According to PET-OMAD-S (machine-learned potential), a neutral Si vacancy in Zr2WSi2 (P4/mbm) (30-atom cell, from the pure elements) has a formation energy of 3.3 eV. At the DFT-HSE06 level, the LuLaO2(11-20) surface (No. 166) (8.4 Å slab) (remark: doubtful: it includes the strain energy of another functional's geometry) shows a surface energy of 1.4 J/m². At the rMGGAC level, PtTe (R-3m) shows a density of states within about 0.4 eV of the Fermi level of 0.425 states/eV per atom. According to DFT (LDA), BeGeP2 (Fdd2) has a volume of 17 Å³ per atom. According to DFT-r2SCAN, S substituting for O (4-fold site) in Co4B6O13 (I-43m) (1 in 26) (remark: not the ground state) has a net spin moment of the cell of 24 μB and a largest spin moment on one atom of 2.585 μB. According to DFT-HSE06, a sheet of LaHI2 has a lattice constant a of 4.231 Å and a height between the outermost atoms of 4.338 Å. At the DFT-r2SCAN level, the neutral V(C) defect (next to 3 Si and 1 W) in WSi2C3 (No. 156) (24 atoms/cell) shows a mean outward shift of the defect site's first shell of neighbours of -0.125 Å and a largest shift of a host atom of 0.350 Å. According to optPBE-vdW, the neutral Pt(P) defect in BaPt2P (No. 141) (32-atom simulation cell, with respect to the elemental phases) (remark: doubtful: it includes the strain energy of another functional's geometry) has a formation energy of 1.8 eV.